| crystal | space group | method | refractive index | birefringence | observed |
|---|---|---|---|---|---|
| lanthanum cobaltate (LaCoO3) | P-1, triclinic | PBEsol+U, of the electrons alone, at long wavelengths | 3.048 | 0.384 | - |
| CuAu3S2 (copper gold sulfide) | P-1, triclinic | r²SCAN, of the electrons alone, at long wavelengths | 2.836 | 0.264 | - |
| CsSrTeCl | P4/nmm, tetragonal | r²SCAN, of the electrons alone, at long wavelengths | 1.923 | 0.110 | - |
| H2IBrO2 | P1, triclinic | r²SCAN, of the electrons alone | 1.767 | 0.506 | - |
| spinel cadmium thiochromite | Fd-3m, cubic | PBEsol+U, of the electrons alone, at long wavelengths | 3.058 | 0.000 | refractive index = 2.97 (spinel, at 1500 nm, 298 K, ellipsometry) |
| AgNCl | Fddd, orthorhombic | r²SCAN, of the electrons alone | 1.768 | 0.094 | - |
| RaSrHf2O6 (radium strontium hafnium oxide) | Cmmm, orthorhombic | r²SCAN, of the electrons alone, at long wavelengths | 2.061 | 0.011 | - |
| KCuCl2 | C2/m | r²SCAN, of the electrons alone, at long wavelengths | 1.659 | 0.127 | - |
| Cs2NaCeF6 | Fm-3m | PBE+U, of the electrons alone | 1.502 | 0.000 | - |
| BaPa2O6 (barium protactinium oxide) | I4/mmm, tetragonal | r²SCAN, of the electrons alone, at long wavelengths | 2.263 | 0.161 | - |
| potassium azide (KN3) | R-3m, rhombohedral | r²SCAN, of the electrons alone | 1.463 | 0.358 | KN3 (I4/mcm): size of the birefringence = 0.14 (at 589 nm, approximate value) |
| Cs2LiInF6 (cesium lithium indium fluoride) | Fm-3m, cubic | r²SCAN, of the electrons alone, at long wavelengths | 1.536 | 0.000 | - |
| CsTl4F5 (cesium thallium fluoride) | P21/m, monoclinic | r²SCAN, of the electrons alone | 1.825 | 0.088 | - |
| NaBaAs (sodium barium arsenide) | Pnma, orthorhombic | r²SCAN, of the electrons alone, at long wavelengths | 2.800 | 0.033 | - |
| boron fluoride oxide (BOF) | Pmn21, orthorhombic | r²SCAN, of the electrons alone | 1.518 | 0.095 | - |
| Sr4Ta2O9 (strontium tantalum oxide) | P321, trigonal | HSE06, of the electrons alone, at long wavelengths | 1.878 | 0.108 | - |
| delafossite CuCoO2 | R-3m | r²SCAN+U, of the electrons alone, at long wavelengths | 3.020 | 0.309 | - |
| RbBa2Nb3O10 (rubidium barium niobium oxide) | Amm2, orthorhombic | r²SCAN, of the electrons alone | 2.115 | 0.218 | - |
| Sc2Hf5O13 (scandium hafnium oxide) | P1, triclinic | r²SCAN, of the electrons alone, at long wavelengths | 2.148 | 0.018 | - |
| aluminum orthophosphate-34 | R-3, rhombohedral | r²SCAN, of the electrons alone, at long wavelengths | 1.300 | 0.001 | AlPO4 (berlinite): refractive index = 1.529 (at 589 nm, single tabulated index) |
| HT-CuCN | R3m | r²SCAN, of the electrons alone | 1.960 | 0.666 | CuCN (orthorhombic, C2221): refractive index = 2.07 (at 589 nm, greatest principal value) |
| aluminum oxide chloride (AlOCl) | Pmmn, orthorhombic | HSE06+D3, of the electrons alone, at long wavelengths | 1.711 | 0.125 | - |
| NaCaBi intermetallic | F-43m, cubic | r²SCAN, of the electrons alone, at long wavelengths | 2.628 | 0.000 | - |
| Sr(OH)2·H2O | Pc, monoclinic | r²SCAN, of the electrons alone | 1.610 | 0.055 | - |